With DFT (PBEsol), we obtain for the band of the S-H stretch of weakly hydrogen-bonded SH bonded to Mo (one mode per cell) at the reacting site after the step O-MoOCl3* + H2S → O-MoOCl2(SH)* + HCl (earlier: MoOCl4 binds at O-H and loses Cl as HCl) on α-cristobalite SiO2(101) with 4.9 single silanols per nm² (1.6 nm² cell) (remark: not checked against measurements; the product may have lower forms; rough, from few k-points) a sum of the two in-plane components of the infrared intensity per cell of 17 km/mol.